Ti2VC (space group P63/mmc), neutral V-on-Ti antisite, 32-atom cell by GGA-PBEsol (remark: doubtful: the cells may differ in a second way, such as a distortion that only some of them made, so their differences needn't come from the stated change) → density of states within about 0.4 eV of the Fermi level 1.002 states/eV per atom
Sc2ZnO4 (space group R3m), nitrogen substituting for oxygen (NO) (site 2 of 4), 1 in 16 by r²SCAN → net spin moment of the cell 1 μB, largest spin moment on one atom 0.620 μB
MoPAs (space group C2/m), (110) surface, 5.9 Å film by r²SCAN → calculated band gap 0.00 eV
(010)-oriented TaSn2 surface (space group Fddd), 4.9 Å film by r²SCAN → surface energy 1.17 J/m2
Mn2CoAl (space group F-43m), indium substituting for aluminum (InAl), 1 in 8 by r²SCAN → net spin moment of the cell 64 μB, largest spin moment on one atom 3.664 μB
La2Nb25C27 (space group I4/mmm), middle pair by GGA-PBEsol (remark: doubtful) → interaction energy of the pair (negative for attraction) 0.628 eV
BeZnTe2 (space group I-42d), (110) surface, 8.3 Å film by WC → ionization energy 5.33 eV
(110)-oriented AuAg5 surface (space group P4/mmm), 8.2 Å film by TM → work function 4.33 eV